First-principles data

- FeKMo2O8 (space group P-3m1): r²SCAN+U and HSE06 frequency ω of the strongest infrared-active mode 799 cm^-1, IR intensity of the most intense mode 7193 km/mol, IR intensity summed over all modes 11955 km/mol, maximum polar LO phonon wavenumber 977 cm^-1
- Ti6Ge5 (space group Ibam): r2SCAN average phonon frequency of the Ti atoms 225 cm^-1, average phonon frequency of the Ge atoms 179 cm^-1
- Cl8Ga2Ni (space group C2/c), at 300 K: r²SCAN+U+rVV10 median phonon group velocity (heat-carrying modes, κ_max direction) 1.6 km/s, median lifetime of phonons carrying heat along the best-conducting direction 5.1 ps
- Al4Au3GaY2 (space group P-4m2): r2SCAN ωp (E ∥ a) 5.7 eV, plasma energy along the c axis 4.0 eV
- Au2BaS4Sn (space group I222), conduction electrons: r²SCAN + spin-orbit coupling (remark: The undoped crystal's own electrons and holes change the coefficient by 10 μV/K or more up to 10¹⁸ per cm³ at 900 K, and the second set's often at heavier doping and lower temperature too. Those values hang on the gap, and on giving electrons and holes the same relaxation time. r2SCAN usually makes a gap too narrow. HSE06 gives these bands a gap of 1.46 eV) thermopower at 900 K for a doping level of 1e+18 cm⁻³ -529 μV K⁻¹, thermopower at 900 K for a doping level of 1e+19 cm⁻³ -348 μV K⁻¹, thermopower at 900 K for a doping level of 1e+20 cm⁻³ -175 μV K⁻¹, thermopower at 900 K for a doping level of 1e+21 cm⁻³ -79 μV K⁻¹
- AgF5V (space group C2/c): r²SCAN+U (remark: has imaginary modes; without LO-TO splitting) highest Γ-point phonon frequency 668 cm^-1
- wurtzite-derived Mg2N3Sb (space group Cmc21), at 300 K: r2SCAN frequency below which phonons contribute 50% of κL 69 cm^-1, frequency below which phonons contribute 90% of κL 211 cm^-1
- lithium orthothiogermanate (space group Pnma): r2SCAN dimensionless Fröhlich coupling strength for electrons 2.88, polaronic binding energy of a conduction electron 101 meV, electron polaron mass 1.4 m_e, Fröhlich α (holes) 3.43, Eb (hole polaron) 120 meV, polaronic hole mass 2.6 m_e
- Bi2CaO6 (space group P42/mnm): r²SCAN + spin-orbit coupling (remark: The undoped crystal's own electrons and holes change the coefficient by 10 μV/K or more up to 10¹⁹ per cm³ at 300 K, up to 10²⁰ at 600 K and up to 10²¹ at 900 K, and the second set's often at heavier doping and lower temperature too. Those values, of which some even have their sign reversed, hang on the gap, and on giving electrons and holes the same relaxation time. r2SCAN usually makes a gap too narrow. HSE06 gives these bands a gap of 0.99 eV) thermoelectric power of the undoped crystal parallel to the a axis at 300 K -194 μV K⁻¹, thermoelectric power of the undoped crystal parallel to the a axis at 600 K -133 μV K⁻¹, thermoelectric power of the undoped crystal parallel to the a axis at 900 K -120 μV K⁻¹, intrinsic c-axis thermopower at 300 K -201 μV K⁻¹, intrinsic c-axis thermopower at 600 K -138 μV K⁻¹, intrinsic c-axis thermopower at 900 K -124 μV K⁻¹
- FeRh2Se4 (space group C2/m), at 300 K: r2SCAN wavenumber below which modes carry 50% of the heat in a polycrystal with 100 nm grains 68 cm^-1, wavenumber below which modes carry 90% of the heat in a polycrystal with 100 nm grains 138 cm^-1
- AlLaTe2 (space group Pm), hole carriers: HSE06 + spin-orbit coupling thermopower at 300 K for a doping level of 1e+18 cm⁻³ 290 μV K⁻¹, thermopower at 300 K for a doping level of 1e+19 cm⁻³ 130 μV K⁻¹, thermopower at 300 K for a doping level of 1e+20 cm⁻³ 56 μV K⁻¹
- BaF6Sn2 (space group C2/c): r2SCAN shortest Sn–F distance 2.07 angstrom, shortest Ba–F distance 2.65 angstrom
- Cs2GaLi3O4 (space group Ibam): r2SCAN dimensionless Fröhlich coupling strength for electrons 3.22, polaronic binding energy of a conduction electron 124 meV, electron polaron mass 0.90 m_e, average LO phonon energy 37 meV
- Ga2SSi (space group I-42d): r2SCAN (remark: signs depend on the cell's orientation) linear electrooptic coefficient r63 (electronic only) 2.88 pm/V, linear electrooptic coefficient r41 (electronic only) 2.66 pm/V
- Ba3Zn5In2O11 (space group F-43m): r2SCAN maximum e33 over all directions 0.46 C/m², effective d33 along the optimum direction 3.9 pC/N, largest shear component of the piezoelectric strain tensor 6.7 pC/N, unsigned hydrostatic piezo coefficient dh 0.0 pC/N, max. longitudinal piezo voltage constant g 29.3 mV m/N, highest thickness coupling coefficient k_t² 0.8 %
- nickel monosilicide (space group Pmmn): r2SCAN mean Ni on-site force constant 153 N/m, mean Si on-site force constant 168 N/m
- NaCo(SO4)F·2H2O (space group P21/m): HSE06 electronic dielectric constant 2.35, index of refraction 1.53, n_max − n_min 0.040, optical reflectivity at photon energies below Eg 0.044, αe 10.1 Å³ per formula unit
- NiO4V (space group C2/m), at 300 K: r²SCAN+U κ_lat 10 W m⁻¹ K⁻¹, κL (isotopically pure) 10 W m⁻¹ K⁻¹, lattice contribution to the thermal conductivity with 100 nm grains 6.2 W m⁻¹ K⁻¹, phonon thermal diffusivity Dph 3.8 mm²/s, volumetric specific heat at constant volume 2.72 MJ/(m³ K), heat-capacity-weighted mean anharmonic linewidth relative to frequency (%) 2.0
- N5NaTa3 (space group Cmcm): HSE06 + spin-orbit coupling intrinsic electrical conductivity in the a direction divided by the relaxation time at 300 K 160 ×10¹⁸ per Ω m s, intrinsic electrical conductivity in the a direction divided by the relaxation time at 600 K 150 ×10¹⁸ per Ω m s, intrinsic electrical conductivity in the a direction divided by the relaxation time at 900 K 150 ×10¹⁸ per Ω m s, σbb/τ at zero doping and T = 300 K 140 ×10¹⁸ per Ω m s, σbb/τ at zero doping and T = 600 K 140 ×10¹⁸ per Ω m s, σbb/τ at zero doping and T = 900 K 130 ×10¹⁸ per Ω m s
- Na2Mo3Te3O16 (space group C2): r2SCAN electronic dielectric constant 4.19, index of refraction 2.05, n_max − n_min 0.109, optical reflectivity at photon energies below Eg 0.118, αe 41.5 Å³ per formula unit, maximum polar LO phonon wavenumber 956 cm^-1
- ordered Sr0.75Ca0.25O (space group Cmmm), conduction electrons: HSE06 + spin-orbit coupling max. power factor/τ (T = 300 K) 9.9 ×10¹⁰ W/(m K² s), max. power factor/τ (T = 600 K) 29 ×10¹⁰ W/(m K² s), max. power factor/τ (T = 900 K) 54 ×10¹⁰ W/(m K² s)
- AsAu2Ba4P (space group P2/m): HSE06 + spin-orbit coupling intrinsic σ/τ along the most conductive axis at 600 K 0.0020 ×10¹⁸ per Ω m s, intrinsic σ/τ along the most conductive axis at 900 K 0.079 ×10¹⁸ per Ω m s, undoped conductivity-to-relaxation-time ratio in the second most conductive principal direction at 600 K 0.0015 ×10¹⁸ per Ω m s, undoped conductivity-to-relaxation-time ratio in the second most conductive principal direction at 900 K 0.060 ×10¹⁸ per Ω m s, undoped electrical conductivity over relaxation time along the third principal axis at 600 K 0.0015 ×10¹⁸ per Ω m s, undoped electrical conductivity over relaxation time along the third principal axis at 900 K 0.060 ×10¹⁸ per Ω m s
- BBa3O7P (space group P63mc): r2SCAN (remark: signs depend on the cell's orientation) piezoelectric stress constant (e15) 0.00 C/m², piezoelectric stress constant (e31) -0.25 C/m², piezoelectric stress constant (e33) -0.43 C/m²
- IrSiTe (space group P21/c): r2SCAN maximum polar LO phonon wavenumber 446 cm^-1